Calculated properties

PBEsol ΔSCF on r²SCAN+rVV10 geometries run on clean β-Si3N4(0001) surface, surface N atom (bonded to 2 Si, and to C of the adsorbate; 0.2 Å below the adsorbate-free surface's top heavy atom) beside reacted octafluorocyclobutane (split into C4F5 (on N and Si) and 3 × F (on Si)), surface coverage 0.67 nm⁻² (remark: its lab check passed, but had no case like this; the surface is metastable, as it has a lower form; other products may be lower) finished: N 1s binding energy (referenced to the vacuum level of the adsorbate-free surface, calibrated to one measured line) = 404.15 eV, N 1s binding energy shift relative to the substrate peak = 1.34 eV